Computed values

Within harmonic transition-state theory on r2SCAN+rVV10//rev-vdW-DF2, cyclo[C(CHCH)CHCHCHCHCH](ads) + O(ads) → cyclo[C(CHCH)CCHCHCHCH](ads) + OH(ads) on Mo(321) (remark: the same calculation in rev-vdW-DF2 missed its lab check on barriers; the barrier may be too low, as DFT didn't follow the whole path) is found to have a log10 of the reverse rate coefficient in s⁻¹ per surface site at 300 °C, for unit coverages of the reacting species of 6.0.
Within PBE0-D3(BJ)/SMD//B3LYP-D4 with 12 explicit outer waters, the aqueous half-reaction [Pd(OH)2(H2O)4]²⁺ + 2 H⁺ + 2 e⁻ ⇌ [Pd(H2O)4]²⁺ + 2 H2O (remark: the method's mean absolute error on like measurements is 0.19 V; a structure keeps a stray imaginary mode) is found to have a standard half-cell reduction potential versus SHE of 1.63 V.
Within HSE06, Re substituting for Ge in alpha-germanium telluride (remark: spin-orbit coupling matters here, and is left out; less sure for a partly filled d or f shell; a charge may not be stable; this method missed its lab check) is found to have a (+2/+1) double donor level above the valence band of 0.17 eV, a (+2/+1) double donor level below the conduction band of 0.56 eV, a (+1/0) donor level above the valence band of 0.34 eV, a (+1/0) donor level below the conduction band of 0.39 eV, a (0/-1) acceptor level above the valence band of 0.58 eV and a (0/-1) acceptor level below the conduction band of 0.15 eV.
Within CCSD(T)//PBE0-D3(BJ), the gas-phase reaction Ga(allyl)3 → Ga(allyl)2 + allyl (remark: not checked against measurements; the program warned about an electronic state) is found to have a bond-breaking enthalpy at 298 K of 248.7 kJ/mol.
Within r2SCAN with semicore states, a Zn atom (bonded to 5 O at 2.00 to 2.24 Å) in amorphous In-Zn oxide (In:Zn = 1:2) (defect-free, quenched sample 2) (remark: such values missed their lab check; a learned potential made the glass) is found to have a ⁶⁷Zn NQCC (C_Q) of -11.2 MHz.
the gas-phase reaction [Mg(CF3)2]2 → 2 Mg(CF3)2 was studied in PBE0-D3(BJ) (remark: not checked against measurements; a species has a lower, rearranged form), where its ΔH_diss at 298 K equals 173.0 kJ/mol and its ΔS_rxn at 298 K and 1 bar equals 188 J/(mol K).
Within optB88-vdW//PBE0-D3(BJ), the gas-phase reaction Al(CH3CH(CH2)CH3)2(CH2CHCH2) → Al(CH3CH(CH2)CH3)(CH2CHCH2)(CH3CHCH2) + CH3 (remark: not checked against measurements) is found to have a reaction enthalpy at 298 K of 303.2 kJ/mol.
the gas-phase reaction MnF3 → MnF2 + F was studied in ωB97M(2)//PBE0-D3(BJ), where its bond-breaking enthalpy at 298 K equals 315.9 kJ/mol.
Within HSE06, a Cr interstitial defect in B₄C (boron carbide) [#8] (remark: a lower state may be missing; a charge may not be stable; this method missed its lab check) is found to have a highest stable charge state of 3 e.
the gas-phase dissociative electron attachment e⁻ + RhH2Cl → RhHCl⁻ + H was studied in CCSD(T)//ωB97X-D3(BJ) (remark: not checked against measurements; a species has a lower, rearranged form), where its 0 K thermochemical threshold energy equals 0.61 eV.
Within HSE06, an O vacancy in the near-interface region of SiO₂ on polar-face 4H-SiC (interface 2 between 4H-SiC (C face, (0001̄)) and amorphous SiO₂, 2.5 Å into the SiO₂, 2 Si nearest neighbours) (remark: one site in one model; this method missed its lab check) is found to have an A_iso(29Si) of the atom with the highest spin population, q = +1 of -516.5 MHz.
an antipolar o-ZrO₂ (011) film (Pbca, freestanding, 3 cation layers thick) (indexed with a = 10.1 Å, b = 5.3 Å, c = 5.1 Å, no adsorbates) was studied in PBEsol on r2SCAN+rVV10 geometries (remark: not checked against measurements), where its E_rel of the parent crystal (reference: bulk monoclinic P21/c) equals 41.0 meV per cation.